Computed values

the product complex of the gas-phase silylation HfCl4 + SiH2Cl2 → Hf(SiHCl2)Cl3 + HCl, singlet by ωB97X-D3(BJ) => Hf–Cl distance (bond broken in the reaction) 2.79 Å, Mayer bond order of the Hf–Cl bond broken in the reaction 0.34, H–Si distance (bond broken in the reaction) 2.83 Å, Mayer bond order of the H–Si bond broken in the reaction 0.00, hafnium–silicon distance for the bond that the reaction forms 2.67 Å, Mayer bond order (MBO) of the Hf–Si bond created during the reaction 0.73
Co(HPO4)(H2O)5⁺ (aq), octahedral, singlet, ligand bound by 1 phosphoryl O, protonated at phosphoryl O; ligand, in any protonation state: phosphate by B3LYP-D4/C-PCM with no outer waters => maximum harmonic frequency ω_max 3780 cm-1
bare anatase TiO2(101), ordered monolayer of the phosphonic acid C10H6F17O3P (R-PO(OH)2 → RPO3H* + H*, R = 1H,1H,2H,2H-perfluorodecyl, H* on a surface anion), 3.45 molecules per nm², 2 per cell by rev-vdW-DF2 => number of gauche defects in the tails 0 per cell, mean molecule–substrate bond count 1.5 per molecule, mean bond length between adsorbate O and surface Ti 2.02 Å
an interstitial O2 molecule in amorphous In-Ga-Zn oxide (In:Ga:Zn = 1:1:2), at a site beside a void where it rests at charge 0 as a triplet O2 molecule, with O bonded to no metal, and O bonded to Zn at 2.46 Å, Fermi level at the conduction band minimum, against O2 gas by DD-PBE0 (remark: a learned potential made the glass; not checked against measurements, and a related check on crystals missed; without dispersion; one site in one model) => formation energy at charge 0 0.73 eV, formation energy at charge -1 -0.08 eV, formation energy at charge -2 -0.83 eV
interstitial O at the asymmetric 77° grain boundary (9 -5 -4 -3)/(-3 8 -5 -7) in hcp Ru, site ranked 35 of 116 from the most stable by a learned potential, 1.09 solute atoms per nm² by DFT-r2SCAN (remark: the solute changed the boundary's structure; it moved off that site as it relaxed) => nearest-neighbor O-Ru distance (shortest) 1.98 Å, Bader charge q_B of the O impurity -0.95 e, Voronoi atomic volume at the oxygen solute 11.3 Å3
CH3OH* → CH3* + OH* on N/Ti-terminated TiN(100) by RPBE//rev-vdW-DF2 => E_TS − E_IS, with the adsorbed reactant as initial state 1.15 eV, TS energy vs. gas-phase reactant 1.01 eV
scission of surface-bound CHCHCCHCHC into surface-bound CHCCHCHC and CH on Co(0001) by harmonic transition-state theory on rev-vdW-DF2 (remark: this method missed its lab check on barriers) => log₁₀ of the forward rate constant k_f (s⁻¹) at 200 °C 3.9, log₁₀ of the forward rate constant k_f (s⁻¹) at 300 °C 5.5, log₁₀ of the forward rate constant k_f (s⁻¹) at 400 °C 6.7, log10 of the backward rate constant in site⁻¹ s⁻¹ at 300 °C and unit coverages 3.2
the reaction MoO2(acac)2(g) + 2 Si2H6(g) → Mo(s) + 2 CH3CCC(CH3)O(g) + 4 SiO(g) + 7 H2(g), acac: acetylacetonate by ωB97M-V with measured sublimation enthalpies (remark: this method missed its lab check) => change in enthalpy on reaction, ΔH, at 298 K 7.53 eV
gaseous AlMe2(hfac), name: (hexafluoroacetylacetonato)dimethylaluminium by binary-encounter-Bethe (BEB) theory on Hartree-Fock orbitals with an ωB97M-V threshold (remark: not checked against measurements) => electron-impact total ionization cross section (TICS) at 70 eV 21.7 Å², electron-impact total ionization cross section (TICS) at 100 eV 22.5 Å², electron-impact total ionization cross section (TICS) at 200 eV 19.6 Å², electron-impact total ionization cross section (TICS) at 500 eV 12.5 Å², electron-impact total ionization cross section (TICS) at 1000 eV 7.81 Å²
substitutional N at the O site in amorphous InGaZnO4, nearest neighbors of the original O atom: Ga (1.90 Å), Zn (2.13 Å), In (2.18 Å), In (2.25 Å) by HSE06 (relaxed in HSE06) (remark: a learned potential made the glass; not checked against measurements, and a related check on crystals missed; one site in one model) => effective correlation energy U_eff -0.07 eV
capacitor at V = 0 (film: wurtzite Al0.67Sc0.33N (0001), both electrodes: TiN (111) with Ti termination), 8 cation planes thick, ordered alloy with zigzag chains of the rarer cation, rock-salt TiN strained to fit the film, single domain, with 1/3 N added for each outermost cation at its top interface, polarized toward the top interface by PBEsol on r2SCAN+rVV10 geometries (remark: not checked against measurements; the electrode is strained by up to 5.6%; includes any change in the interface's reconstruction) => formation energy with respect to the stoichiometric interface and N2 at 0 K, without corrections -2.08 eV per N added
fluorinated monoclinic HfO2(-111), with 18.3 F per nm², one impact of a neutral 25 eV H atom, incident along the normal, aimed at a point 0.1 Å from the highest Hf atom, on a line that passes 0.54 Å from F 1.8 Å above the top and 0.10 Å from Hf at the top, slab at 0 K, depths below the host's highest atom, negative above it by r2SCAN molecular dynamics (remark: one trajectory, not a mean) => projectile d_NN (t = 5.9 fs) 1.35 Å, projectile d_NN (t = 6.9 fs) 1.08 Å, projectile d_NN (t = 7.9 fs) 0.61 Å, projectile d_NN (t = 9 fs) 1.03 Å, projectile d_NN (t = 11.9 fs) 2.23 Å, projectile d_NN (t = 13.9 fs) 2.55 Å